DFT results

- Mg1 O1, point defect S_O, ground-state structure at each charge state q: DD-r²SCAN (remark: not checked against measurements) minimum eigenvalue of the elastic dipole tensor P(q = +2), electron chemical potential at the VBM (positive for a defect that expands the host) 12.8 eV, intermediate principal component of the defect elastic dipole in charge state +2, Fermi energy at the valence-band maximum, positive for a defect that expands the host 22.2 eV, highest principal component of the elastic dipole tensor, P_max (charge state +2, Fermi level at the valence band maximum, positive for expansion of the host) 35.0 eV
- monoclinic HfO2 (space group #14), point defect Cu_i, ground-state structure at each charge state q: r2SCAN (remark: not checked against measurements) minimum eigenvalue of the elastic dipole tensor P(q = -1), electron chemical potential at the VBM (positive for a defect that expands the host) 7.7 eV, intermediate principal component of the defect elastic dipole in charge state -1, Fermi energy at the valence-band maximum, positive for a defect that expands the host 12.3 eV, highest principal component of the elastic dipole tensor, P_max (charge state -1, Fermi level at the valence band maximum, positive for expansion of the host) 20.3 eV
- beta-Si3N4 (space group P63/m), Cd on Si's site, in its lowest form at each charge: HSE06 (remark: not checked against measurements) minimum eigenvalue of the elastic dipole tensor P(q = -2), electron chemical potential at the VBM (positive for a defect that expands the host) 19.7 eV, intermediate principal component of the defect elastic dipole in charge state -2, Fermi energy at the valence-band maximum, positive for a defect that expands the host 28.5 eV, highest principal component of the elastic dipole tensor, P_max (charge state -2, Fermi level at the valence band maximum, positive for expansion of the host) 29.3 eV
- As1 Ga1, As_Ga–H_i pair, ground-state structure at each charge state q: DD-r²SCAN minimum eigenvalue of the elastic dipole tensor P(q = +1), electron chemical potential at the VBM (positive for a defect that expands the host) 3.2 eV, intermediate principal component of the defect elastic dipole in charge state +1, Fermi energy at the valence-band maximum, positive for a defect that expands the host 3.2 eV, highest principal component of the elastic dipole tensor, P_max (charge state +1, Fermi level at the valence band maximum, positive for expansion of the host) 11.0 eV
- Ga1 N1, Ge_Ga–V_Ga pair, ground-state structure at each charge state q: DD-r²SCAN (remark: not checked against measurements) minimum eigenvalue of the elastic dipole tensor P(q = -1), electron chemical potential at the VBM (positive for a defect that expands the host) 0.0 eV, intermediate principal component of the defect elastic dipole in charge state -1, Fermi energy at the valence-band maximum, positive for a defect that expands the host 2.3 eV, highest principal component of the elastic dipole tensor, P_max (charge state -1, Fermi level at the valence band maximum, positive for expansion of the host) 2.4 eV
- Hf1 O4 Zr1 (space group #7), Mg_Hf–H_i pair, ordered alloy, lowest-energy configuration for each charge state: DD-r²SCAN (remark: the pair may not be bound; not checked against measurements) minimum eigenvalue of the elastic dipole tensor P(q = -3), electron chemical potential at the VBM (positive for a defect that expands the host) -0.7 eV, intermediate principal component of the defect elastic dipole in charge state -3, Fermi energy at the valence-band maximum, positive for a defect that expands the host 12.7 eV, highest principal component of the elastic dipole tensor, P_max (charge state -3, Fermi level at the valence band maximum, positive for expansion of the host) 15.9 eV
- Ru, point defect Pd_Ru: PBEsol (remark: this method missed its lab check) lowest eigenvalue of the elastic dipole tensor (positive for lattice expansion) 1.9 eV, middle principal value of the elastic dipole tensor Pij (positive = expands the crystal) 1.9 eV, highest principal component of the elastic dipole tensor, P_max (positive for expansion of the host) 2.9 eV
- 4H-SiC, As_Si–F_C pair, ground-state structure at each charge state q: r2SCAN (remark: not checked against measurements) minimum eigenvalue of the elastic dipole tensor P(q = +2), electron chemical potential at the VBM (positive for a defect that expands the host) 1.4 eV, intermediate principal component of the defect elastic dipole in charge state +2, Fermi energy at the valence-band maximum, positive for a defect that expands the host 8.9 eV, highest principal component of the elastic dipole tensor, P_max (charge state +2, Fermi level at the valence band maximum, positive for expansion of the host) 22.6 eV
- Si, point defect As_i, at the global minimum of its migration energy profile: r2SCAN (remark: this method missed its lab check) minimum eigenvalue of the elastic dipole tensor P(q = -1), electron chemical potential at the VBM (positive for a defect that expands the host) 3.5 eV, intermediate principal component of the defect elastic dipole in charge state -1, Fermi energy at the valence-band maximum, positive for a defect that expands the host 6.0 eV, highest principal component of the elastic dipole tensor, P_max (charge state -1, Fermi level at the valence band maximum, positive for expansion of the host) 23.5 eV
- O1 Zn1, Na_Zn–V_O pair, ground-state structure at each charge state q: DD-r²SCAN (remark: not checked against measurements) minimum eigenvalue of the elastic dipole tensor P(q = -1), electron chemical potential at the VBM (positive for a defect that expands the host) -4.8 eV, intermediate principal component of the defect elastic dipole in charge state -1, Fermi energy at the valence-band maximum, positive for a defect that expands the host -4.6 eV, highest principal component of the elastic dipole tensor, P_max (charge state -1, Fermi level at the valence band maximum, positive for expansion of the host) -1.2 eV
- diamond (C), point defect O_i, ground-state structure at each charge state q: DD-r²SCAN minimum principal component of the elastic dipole tensor for q = 0 (positive = expansive) 7.2 eV, intermediate eigenvalue of the elastic dipole tensor in charge state 0 (positive for lattice expansion) 10.3 eV, largest principal value of the elastic dipole tensor in charge state 0 (positive for lattice expansion) 68.5 eV
- m-ZrO2, point defect Ti_Zr, ground-state structure at each charge state q: r2SCAN (remark: the supercell may bias an open shell's anisotropy; not checked against measurements) minimum eigenvalue of the elastic dipole tensor P(q = -1), electron chemical potential at the VBM (positive for a defect that expands the host) -6.1 eV, intermediate principal component of the defect elastic dipole in charge state -1, Fermi energy at the valence-band maximum, positive for a defect that expands the host -4.1 eV, highest principal component of the elastic dipole tensor, P_max (charge state -1, Fermi level at the valence band maximum, positive for expansion of the host) 0.3 eV
- Al1 N1, point defect Hg_Al, ground-state structure at each charge state q: DD-r²SCAN (remark: not checked against measurements) minimum eigenvalue of the elastic dipole tensor P(q = +1), electron chemical potential at the VBM (positive for a defect that expands the host) 9.0 eV, intermediate principal component of the defect elastic dipole in charge state +1, Fermi energy at the valence-band maximum, positive for a defect that expands the host 16.9 eV, highest principal component of the elastic dipole tensor, P_max (charge state +1, Fermi level at the valence band maximum, positive for expansion of the host) 20.0 eV
- β-Ga2O3, Sn_Ga–O_i pair, ground-state structure at each charge state q: DD-r²SCAN (remark: not checked against measurements) minimum eigenvalue of the elastic dipole tensor P(q = -1), electron chemical potential at the VBM (positive for a defect that expands the host) 3.6 eV, intermediate principal component of the defect elastic dipole in charge state -1, Fermi energy at the valence-band maximum, positive for a defect that expands the host 21.5 eV, highest principal component of the elastic dipole tensor, P_max (charge state -1, Fermi level at the valence band maximum, positive for expansion of the host) 24.0 eV
- InGaZnO4 (space group P2/m), Hf on In's site next to Zn on Ga's site, with its cations ordered, in its lowest form at each charge: r2SCAN (remark: not checked against measurements) minimum principal component of the elastic dipole tensor for q = 0 (positive = expansive) 0.6 eV, intermediate eigenvalue of the elastic dipole tensor in charge state 0 (positive for lattice expansion) 1.3 eV, largest principal value of the elastic dipole tensor in charge state 0 (positive for lattice expansion) 2.1 eV
- cubic Y2O3 (space group #206), Al_Y–V_Y pair, at the global minimum of its migration energy profile: r2SCAN (remark: a rival form or path lies close; not checked against measurements) minimum eigenvalue of the elastic dipole tensor P(q = -3), electron chemical potential at the VBM (positive for a defect that expands the host) -7.0 eV, intermediate principal component of the defect elastic dipole in charge state -3, Fermi energy at the valence-band maximum, positive for a defect that expands the host 3.7 eV, highest principal component of the elastic dipole tensor, P_max (charge state -3, Fermi level at the valence band maximum, positive for expansion of the host) 15.5 eV
- alpha-Al2O3, point defect Sb_Al, ground-state structure at each charge state q: r2SCAN (remark: not checked against measurements) minimum principal component of the elastic dipole tensor for q = 0 (positive = expansive) 14.5 eV, intermediate eigenvalue of the elastic dipole tensor in charge state 0 (positive for lattice expansion) 27.8 eV, largest principal value of the elastic dipole tensor in charge state 0 (positive for lattice expansion) 27.8 eV
- WC-type TaN, O_N–V_N pair, at the global minimum of its migration energy profile: r2SCAN (remark: a rival form or path lies close; a doubtful electronic state; not checked against measurements) lowest eigenvalue of the elastic dipole tensor (positive for lattice expansion) -0.4 eV, middle principal value of the elastic dipole tensor Pij (positive = expands the crystal) -0.4 eV, highest principal component of the elastic dipole tensor, P_max (positive for expansion of the host) 3.3 eV
- α-quartz SiO2 (space group #154), point defect Ir_Si, ground-state structure at each charge state q: DD-r²SCAN (remark: not checked against measurements) minimum eigenvalue of the elastic dipole tensor P(q = +1), electron chemical potential at the VBM (positive for a defect that expands the host) -5.8 eV, intermediate principal component of the defect elastic dipole in charge state +1, Fermi energy at the valence-band maximum, positive for a defect that expands the host 1.9 eV, highest principal component of the elastic dipole tensor, P_max (charge state +1, Fermi level at the valence band maximum, positive for expansion of the host) 3.2 eV
- c-In2O3, Mg_In–V_O pair, ground-state structure at each charge state q: HSE06 (remark: the supercell may bias an open shell's anisotropy; not checked against measurements) minimum eigenvalue of the elastic dipole tensor P(q = +2), electron chemical potential at the VBM (positive for a defect that expands the host) -5.6 eV, intermediate principal component of the defect elastic dipole in charge state +2, Fermi energy at the valence-band maximum, positive for a defect that expands the host -0.2 eV, highest principal component of the elastic dipole tensor, P_max (charge state +2, Fermi level at the valence band maximum, positive for expansion of the host) 2.6 eV
- Ir, Mo_Ir–V_Ir pair, at the global minimum of its migration energy profile: r2SCAN (remark: a rival form or path lies close; the same calculation in PBEsol missed its lab check) lowest eigenvalue of the elastic dipole tensor (positive for lattice expansion) -10.5 eV, middle principal value of the elastic dipole tensor Pij (positive = expands the crystal) -10.5 eV, highest principal component of the elastic dipole tensor, P_max (positive for expansion of the host) -10.3 eV
- rutile SnO2, point defect O_i, ground-state structure at each charge state q: DD-r²SCAN (remark: the supercell may bias an open shell's anisotropy; not checked against measurements) minimum eigenvalue of the elastic dipole tensor P(q = +1), electron chemical potential at the VBM (positive for a defect that expands the host) -3.4 eV, intermediate principal component of the defect elastic dipole in charge state +1, Fermi energy at the valence-band maximum, positive for a defect that expands the host 14.8 eV, highest principal component of the elastic dipole tensor, P_max (charge state +1, Fermi level at the valence band maximum, positive for expansion of the host) 24.8 eV
- hexagonal La2O3, Al_La–O_i pair, ground-state structure at each charge state q: DD-r²SCAN (remark: not checked against measurements) minimum eigenvalue of the elastic dipole tensor P(q = -2), electron chemical potential at the VBM (positive for a defect that expands the host) -2.6 eV, intermediate principal component of the defect elastic dipole in charge state -2, Fermi energy at the valence-band maximum, positive for a defect that expands the host 0.7 eV, highest principal component of the elastic dipole tensor, P_max (charge state -2, Fermi level at the valence band maximum, positive for expansion of the host) 5.0 eV